Simulation summary

PET-OMat-S (machine-learned potential) gives neutral Vac_Al (site 1 of 3) in ordered Ga0.4Al0.6P0.8As0.2 (Imm2, #44) (30-atom cell, chemical potentials of the pure elements) a defect formation energy of 4.31 eV.

LDA+U predicts that RbFeS2O8 (P-3, #147) (remark: not the ground state) has a maximum site-projected spin moment of 4.199 μ_B.

rMS-RPBEl gives Mo_V in Zr-Nb-V compound ZrNbV4 (F-43m, #216) (substituted fraction x = 1/16) (remark: doubtful: it includes the strain energy of another functional's geometry) a substitution energy of -0.45 eV.

DFT (PBEsol) predicts that Mg_Sn (4-fold site) in Ba-Pd-Sn-Bi compound Ba2Pd4Sn3Bi (P-4m2, #115) (substituted fraction x = 1/9) has a lattice parameter a of 4.754 Å, a cell length c of 10.71 Å, a mean dopant-site bond length (CN = 4) of 2.822 Å and a change in average atomic volume of -0.356 %.

DFT (r2SCAN) gives neutral Vac_S (site 4 of 4) in ordered In0.75Ga0.25S (Pm, #6) (32-atom cell, chemical potentials of the pure elements) (remark: doubtful: it includes the strain energy of another functional's geometry) a defect formation energy of 2.53 eV.

DFT (r2SCAN) gives Pb_Mg in Ca-Mg-Pd compound CaMg2Pd9 (P4/mmm, #123) (substituted fraction x = 1/4) an electronic DOS in a window of about ±0.4 eV centered on the Fermi energy of 0.752 states/eV per atom.

hybrid DFT (HSE06) gives neutral Ga_As in GaAl2AsSb2 (Cm, #8) (36-atom cell, chemical potentials of the pure elements) (remark: doubtful: it includes the strain energy of another functional's geometry) a defect formation energy of 2.89 eV.

DFT (PBEsol) gives the (100) surface of CaCuPtGe2 (I-4m2) (4.2 Å film) a work function φ of 3.88 eV.

hybrid DFT (HSE06) predicts that a neutral Se vacancy (site 6 of 7) in CdZn6Se7 (R3m) (42-atom cell, from the pure elements) (remark: doubtful: it includes the strain energy of another functional's geometry) has a defect formation energy of 3.75 eV.

DFT (PBEsol) predicts that a neutral H interstitial in KIBr6 (P-1) (24-atom cell) has a total spin moment ms of the cell of 1 μ_B and a maximum site-projected spin moment of 0.401 μ_B.

DFT (r2SCAN) gives a (001)-oriented surface of Li-Au-Sn compound Li2AuSn2 (I41/amd, #141) (film thickness 14.7 Å) an average nearest-neighbor distance of 2.718 Å, a vertical distance between the film's topmost and bottommost nuclei of 12.92 Å and a minimum atomic pair distance r_min of 2.673 Å.

DFT (PBEsol) predicts that a (11-20) film of KZnP (about 8 Å thick, with Rb for the outermost K) has an average nearest-neighbor distance of 2.552 Å, an out-of-plane distance between the outermost atoms of 7.107 Å and a nearest-neighbor distance between a substituted site and the rest of the film of 3.347 Å.

DFT-LDA gives Au substituting for Cu in L12 PdCu3 (Pm-3m) (3.7% Au) an electronic DOS in a window of about ±0.4 eV centered on the Fermi energy of 0.355 states/eV per atom.

DFT (r2SCAN) gives a (10-11)-oriented Sb3Te2 surface (R-3m, #166) (film thickness 10.9 Å) an average nearest-neighbor distance of 2.886 Å, a vertical distance between the film's topmost and bottommost nuclei of 10.32 Å and a minimum atomic pair distance r_min of 2.837 Å.

DFT (PBEsol) gives In4Al2B2Sb5As3 (Imm2, #44) a cell volume per atom of 26.5 Å³/atom.

MACE-MPA-0 (machine-learned potential) predicts that Sn_Bi in a sheet of magnesium bismuth telluride (MgBi2Te4) (substituted fraction x = 1/8) has a substitution energy of 0.04 eV.

DFT (r2SCAN) gives neutral Vac_S (site 2 of 4) in K2B2S7 (P-1, #2) (44-site supercell) a mean outward NN displacement Δr around the defect of -0.493 Å and a maximum atomic displacement in the host lattice of 1.065 Å.

MACE-MPA-0 (machine-learned potential) predicts that SrCo2PAs (I4mm, #107) has an E_form of -0.74 eV/atom.

DFT (r2SCAN) gives the Mn-Fe-Co compound Mn2Fe3Co2 (C2/m, #12) an E_form of 0.00 eV/atom.

DFT (PBEsol) predicts that the (001) surface of CsI4 (P21/c) (10.2 Å film) has an ionization potential (IP) of 5.54 eV.

DFT (PBEsol) gives the Ir-Ni compound Ir2Ni (Pnma, #62) an electronic DOS in a window of about ±0.4 eV centered on the Fermi energy of 1.346 states/eV per atom.

MACE-MPA-0 (machine-learned potential) predicts that the Fe-Co compound Fe4Co3 (I4/mmm, #139) has an isotropic shear modulus μ (Hill approximation) of 107.0 GPa, a Young's modulus (Voigt–Reuss–Hill average) of 274.7 GPa, a C11 of 311.9 GPa, a C12 of 161.8 GPa, a C13 of 166.4 GPa and a C33 of 289.3 GPa.

DFT (r2SCAN) gives neutral Vac_As in zinc-blende aluminium arsenide (54-site supercell) a mean outward NN displacement Δr around the defect of -0.176 Å and a maximum atomic displacement in the host lattice of 0.176 Å.

hybrid DFT (HSE06) gives a (10-10)-oriented surface of Ta-Pd-Al compound Ta2PdAl3 (P63/mmc, #194) (film thickness 8.9 Å) a work function φ of 4.21 eV.